Computed values

The band of the antisymmetric Mo-O stretch of O bonded to Hf and Mo (mixed with the bend of OH bonded to two Hf; the lower in wavenumber of 2 such; one mode per cell) at the reacting site after the step O-H* + O-MoO2Cl* → (O)2MoO2* + HCl (earlier: MoO2Cl2 binds at O-H and loses Cl as HCl) on hydroxylated (-111)-oriented monoclinic HfO2 surface with 2.3 × 10¹⁴ terminal and 2.3 × 10¹⁴ bridging OH per cm² (1.3 nm² cell) was studied in rev-vdW-DF2 (remark: such values missed their lab check in r2SCAN+rVV10; other bonds also changed, which the equation doesn't show; the product may have lower forms), where its ν̃_harm equals 700 1/cm.
Migration of the Cl interstitial in Ti in #194 (at the highest saddle for diffusion in three dimensions, Cl next to 6 Ti, host Ti displaced off the lattice sites) was studied in r2SCAN, where its energy ħω of the lower of the two Cl modes transverse to the diffusion path (frozen lattice) equals 28 meV and its higher vibrational energy ħω of Cl perpendicular to the migration path (host atoms fixed) equals 56 meV.
the exchange reaction SiBr4(g) + Ga(CH3)3(g) → SiBr3CH3(g) + Ga(CH3)2Br(g) was studied in ωB97M-V//ωB97X-D3(BJ) (remark: not checked against measurements), where its enthalpy of the singlet transition state relative to the separated reactants at 298 K equals 101.7 kJ mol⁻¹.
Within r2SCAN+rVV10 with HSE06 band edges, a Br-for-N substitution in h-BN in #194 (in the growth that favours it most, with chemical potentials relative to the elements of -1.08 eV for Br and -2.81 eV for N) (remark: not converged with the cell's size; an unsure finite-size correction; not checked against measurements) is found to have a formation energy E_f of the defect with charge -3 for a Fermi level at the top of the valence band of 22.56 eV.
a 0°-aligned CdCl2-on-SnSe2 heterobilayer shifting laterally from AbC AbC to AbC BcA registry (sites lettered from the bottom, anions in capitals, strained to a common lattice) was studied in r2SCAN+rVV10 (remark: not checked against measurements), where its lattice parameter equals 3.815 Å, its equibiaxial strain in the SnSe2 layer equals -0.03 %, its equibiaxial strain in the CdCl2 layer equals 0.06 %, its change in the electrostatic potential discontinuity, top-side minus bottom-side vacuum equals -19.9 mV, its out-of-plane 2D switchable polarisation (magnitude of ΔPz/2) equals 0.088 pC/m and its interlayer binding energy, AbC AbC stacking equals 12.82 meV Å⁻².
Within RPBE//rev-vdW-DF2, the reaction Ni(CH2CHCH2)(Cp)* → Ni(Cp)* + CH2CHCH2* on Ni-terminated δ-Ni2Si(100) (axes b < a < c) precovered with 1.9 CH2CHCH2 per nm² (1.05 nm² cell) (remark: the layer rearranges into a higher form than its reference, and a lower one may exist; no saddle was found on the path; it binds differently on the clean surface; the clean surface's value is doubtful) is found to have a change in peak energy of the proposed reaction pathway from the clean surface, both referenced to the gas phase of 2.05 eV.
Within r2SCAN on r2SCAN+rVV10 geometries, a C atom (bonded to 3 H and C; C-C 1.52 Å) of intact adsorbed Hf(NEtMe)4 on α-cristobalite SiO2(101) with 4.9 F per nm² (coverage 0.61 per nm²) is found to have a ground-state QTAIM charge of C of -0.02 e, a Bader charge on C in the core-hole state, including the charge of the hole of -1.11 e and an extra electrons in the adsorbate's Bader volumes with the core hole relative to the ground state (overestimate of charge transfer) of 0.07.
An added N atom (bonded to 2 Ga at 1.90 Å, 1 Al at 1.90 Å and 1 Zn at 2.06 Å; 0.9 Å into the amorphous InGaZn4O7 from the interface) at an O vacancy with added N (charge -1; 0.9 Å into the amorphous InGaZn4O7 from the interface) in a stack of a-Al2O3 on a-InGaZn4O7 was studied in PBEsol ΔSCF on HSE06 geometries (remark: atoms' shifts narrowly missed their lab check; one small model of the interface), where its XPS binding energy of N 1s from the valence-band edge of amorphous InGaZn4O7, with single-line calibration to experiment equals 395.21 eV.
Within HSE06//r2SCAN+rVV10, H-terminated 4H-SiC(000-1) (one H per top C) with 6.1 H per nm² replaced by Br (0.98 nm² cell) (remark: on the hexagonally stacked one of this polytype's two terraces; r2SCAN+rVV10 missed its lab check on level shifts) is found to have a valence-band maximum (VBM) of the upper half-slab on the absolute vacuum scale of -6.12 eV and a lowest empty level of the top half of the slab, measured from vacuum of -2.77 eV.
Within LC-ωPBE-D3(BJ)/SMD//B3LYP-D4, water-induced Si–H scission in SiH(OH)2-H under aqueous conditions (3 further explicit waters, in pure water, associative path) (remark: this method missed its lab check) is found to have a ΔG‡(25 °C, largest rise from reactants or any earlier minimum) of 103.3 kJ mol⁻¹ and a base-10 logarithm of the per-bond Eyring rate (s⁻¹) in neat water at 25 °C of -5.3.
Within LDA, Pca2₁ Hf0.5Zr0.5O2 ((101) film at +2% biaxial strain, one quasi-random Hf16Zr16O64 cell, uniform polarization reversal through the tetragonal structure) (remark: the same calculation in r2SCAN+rVV10 missed its lab check; the tetragonal structure is distorted; real films switch at far lower fields) is found to have a theoretical intrinsic coercivity from the steepest slope of the polarization-reversal path, forward of 10.9 MV/cm and an intrinsic switching field from the maximum slope of the energy path, backward of 10.9 MV/cm.
Within RPBE//r2SCAN+rVV10, the reaction O(surface) + 1/2 S2(g) → S(surface) + 1/2 O2(g) on initially bare α-Al2O3(0001), after replacing 5.1 O per nm² by S (1.37 nm² cell) (remark: not checked against measurements; a rebuilt layer, which a real surface needn't reach) is found to have a mean reaction energy between zero coverage and this coverage of 1.92 eV.
Within HSE06, a complex of a N-for-S substitution and a Ta-for-W substitution in 2H-WS2 (2H polytype, at the measured lattice, charge 0, Cs symmetry) is found to have an average distance between the defect N atom and 2 neighboring W atoms of 1.983 Å.
the dissociation of adsorbed HCOOH into COOH* and H* on Ru(0001) bearing 1.3 2,4-dimethylpentadienyl per nm² (1.59 nm² cell, dmpd: 2,4-dimethylpentadienyl) was studied in harmonic transition-state theory on RPBE//rev-vdW-DF2 (remark: the saddle has no imaginary mode on a rigid slab), where its 200 °C forward rate constant, log10(k/s⁻¹) equals 7.0, its 300 °C forward rate constant, log10(k/s⁻¹) equals 7.9, its 400 °C forward rate constant, log10(k/s⁻¹) equals 8.5 and its lg(k_rev/s⁻¹) at 300 °C, site-normalised, unit coverages equals 2.1.
Within RPBE//rev-vdW-DF2, the reaction CH3CH(CH3)OH* → CH3CH(CH3)O* + H* on Ir(111) precovered with 2.9 CH2CHCH2 per nm² (1.03 nm² cell) (remark: the layer rearranges into a higher form than its reference, and a lower one may exist; the reactant is unbound in this method, so this means little) is found to have a reaction barrier measured from the adsorbed reactant of 0.64 eV.
Within PBEsol on r2SCAN+rVV10 geometries, a B1-MgO/B1-ZnO (001) superlattice (1 and 1 cation planes in turn, stress-free, space group P4/mmm, pseudocubic axes a ≤ b) (remark: this method missed its lab check) is found to have an optical dielectric constant along the a axis of 4.24, an ion-clamped dielectric constant along b of 4.24 and an ε∞ along c of 4.25.
An O atom (of a hydroxyl; neighbours Zn at 2.04 Å (which has 5 O), Zn at 2.04 Å (4 O), Zn at 2.09 Å (4 O); H at 1.002 Å; 1.0 Å from the defect) at interstitial H (charge -1; as a hydroxyl; nearest metals Zn at 2.3 Å, Zn at 2.5 Å, Zn at 2.5 Å, Zn at 2.6 Å and Ga at 2.9 Å) in amorphous multicomponent oxide with In, Ga and Zn cations in a mole ratio of 1:1:4 was studied in HSE06 on r2SCAN geometries (remark: such values missed their lab check; a learned potential made the glass; it may ionize in a larger cell; metals trap two of the electrons, and in HSE06 such forms are almost never as stable as charge +1; includes a lasting rearrangement of the glass; the sign means little, as η is near 1), where its ¹⁷O quadrupole coupling C_Q (eQV_zz/h) equals 3.86 MHz and its ηQ equals 0.92.
Within optB88-vdW on rev-vdW-DF2 geometries, an ordered monolayer of the carboxylic acid C9H18O2 (R-COOH → RCOO* + ½ H2, R = octyl) on bare tetragonal W2N(001), of the β-Mo2N type (5.46 molecules per nm², 1 per cell) (remark: not checked against measurements; the uncoated surface has a lower, rebuilt form) is found to have a monolayer formation energy per molecule from the uncoated substrate and the vapor (negative values favorable) of -3.82 eV.
the gas-phase exchange SiHCl3 + Si(CH3)3(N(CH3)2) = SiCl3N(CH3)2 + SiH(CH3)3 was studied in ωB97X-D3(BJ), where its distance between the Si and H atoms of the reacting bond in the first reactant equals 1.47 Å, its Mayer bond order (MBO) of the reactive Si–H bond in the first reactant equals 0.94, its q(Si) (Hirshfeld, reactant 1) equals 0.35 e, its d(Si–N) of the reacting bond in the second reactant equals 1.74 Å, its BO_Mayer(Si–N) of the reacting bond in reactant 2 equals 1.07 and its Hirshfeld charge on Si in the second reactant equals 0.41 e.
Within TASK on r2SCAN geometries, heavily doped InGaZnO4 (R3m) in which 1.4×10²¹ cerium atoms per cm³ replace 11.1% of the zinc atoms (crystal with Ga and Zn in separate layers, periodic array of neutral dopants, at the undoped r2SCAN lattice, no spin-orbit coupling) (remark: not checked against measurements; the Fermi level is uncertain) is found to have an εF − εc of 1.213 eV.
Ni(CO)4* → Ni(CO)3* + CO* on CH3CH(CH2)CH3-precovered (2.1 nm⁻²) Al/Ni-terminated NiAl(110) (0.94 nm² cell) was studied in harmonic transition-state theory on r2SCAN+rVV10//rev-vdW-DF2 (remark: the same calculation in rev-vdW-DF2 missed its lab check on clean surfaces' barriers; no saddle, as the path falls straight to the products; may be too fast, as any rise to the separated fragments isn't counted), where its log₁₀ of the reaction probability per gas-surface collision at 300 °C, without blocking by the layer equals 0.0.
Nb on Al's site in InAl7N8 in Cm (an ordered alloy, on the 4b site with 4 N neighbours at a mean 1.90 Å) was studied in DD-RSH-CAM (remark: less sure for a partly filled d or f shell; a charge may not be stable), where its charge-state transition level (0/−) referenced to the VBM equals 5.16 eV and its charge-state transition level (0/−) under the CBM equals 0.06 eV.
the product complex of the gas-phase protolysis Ta(N(CH3)2)5 + CH3CH(CH3)OH → Ta(CH3CH(CH3)O)(N(CH3)2)4 + HN(CH3)2 (singlet) was studied in ωB97X-D3(BJ), where its entropy difference ΔS vs. free reactants (298 K, 1 bar) equals -210.5 J/(mol K) and its Hirshfeld partial charge summed over the first reactant's atoms equals 0.07 e.
The band of the rock of CH3 bonded to N (the 2nd highest in wavenumber of 3 such; 3 modes per cell) at the reacting site after the step O-H* + Hf(NMe2)4 → O-Hf(NMe2)3* + HNMe2 on AlN(10-10) surface with each top-layer Al capped by one OH and each top-layer N by one H (0.9 nm² cell) was studied in PBEsol (remark: not checked against measurements; the product may have lower forms), where its IIR per cell (E ⊥ surface) equals 3.1 km/mol.
Within HSE06 on r2SCAN geometries, the 12 Zn atoms in amorphous In-Ga-Zn oxide (In:Ga:Zn = 2:3:1) (defect-free, quenched sample 3) (remark: such values missed their lab check; a learned potential made the glass) is found to have a mean abs(C_Q) of Zn-67 over all sites of 22.9 MHz, a ⟨abs(C_Q)⟩ of ⁶⁷Zn over the 6 sites with 4 Zn–O bonds each of 22.1 MHz and a ⟨abs(C_Q)⟩ of ⁶⁷Zn over the 5 sites with 5 Zn–O bonds each of 18.8 MHz.
Within r2SCAN+rVV10, an unsupported 4-cation-layer slab model of the rutile (P42/mnm) SnO2 (110) surface (2×1 cell, with 2 HF taken up on each face per 43 Å² cell) (remark: not checked against measurements) is found to have a specific surface energy (mean of both faces, relative to the crystal and free HF at 0 K) of -0.1 J/m², an energy with respect to bulk rutile (P42/mnm) and gas-phase HF at 0 K of -39.6 meV per cation and a ΔE_ads per HF vs. the bare slab (exothermic if negative) of -2.191 eV.
Within LDA, monoclinic (P21/c) HfO2 with Ca on 6.25% of the cation sites and Nb on 12.5% of the cation sites (stress-free, one quasi-random Hf26Nb4Ca2O64 cell) is found to have an εr^S (static, mean) of 18.7, a lowest eigenvalue of the clamped static dielectric tensor of 15.1, an intermediate principal component of the static permittivity tensor (clamped) of 19.6 and a largest principal static dielectric constant at fixed strain of 21.5.
Bi on In's site in zinc-blende InP in F-43m (net spin 1 μB at charge +1 and 0 μB at charge 0) was studied in HSE06, where its offset ΔQ of the potential energy curve minima for charge states +1 and 0 equals 1.46 amu^½ Å and its max. atomic displacement, +1/0 equals 0.06 Å.
A complex of an Al-for-Si substitution and a C-for-N substitution in beta-Si3N4 (in its lowest form at each charge) was studied in HSE06 (remark: not checked against measurements), where its charge-state transition level (+/0) referenced to the VBM equals 0.22 eV, its pressure coefficient of the (+1/0) transition level relative to the valence band maximum equals -3 meV/GPa and its ∂(E_CBM − ε(+1/0))/∂P equals 17 meV/GPa.
an added Ni atom in a-La2Si2O7 (mean over cells' lowest sites) was studied in r2SCAN+rVV10 on r2SCAN geometries (remark: not checked against measurements; a learned potential made the glass), where its charge-state transition level (3+/2+) referenced to the VBM equals 0.48 eV, its charge-state transition level (2+/+) referenced to the VBM equals 2.08 eV, its charge-state transition level (+/0) referenced to the VBM equals 3.20 eV and its charge-state transition level (0/−) referenced to the VBM equals 4.10 eV.
Within HSE06 on r2SCAN geometries, 4H-SiC (P63mc) with V on 6.25% of the Si sites (3.0×10²¹ cm⁻³) (periodic array of neutral dopants, site beside 4 C (quasi-cubic), at the undoped r2SCAN lattice, no spin-orbit coupling) (remark: not checked against measurements) is found to have a calculated undoped host band gap of 3.137 eV and a calculated doping-induced band gap change between the host-like band edges of 0.112 eV.
Within r2SCAN, an extra Rh atom in amorphous SiO2 of ordinary density, built by bond switching (charge +1, Fermi level at mid-gap, mean over cells' lowest sites) (remark: not checked against measurements; the glass is a bond-switching model) is found to have an incorporation energy with respect to bulk Rh of 3.61 eV and an insertion energy relative to an isolated Rh atom of -1.79 eV.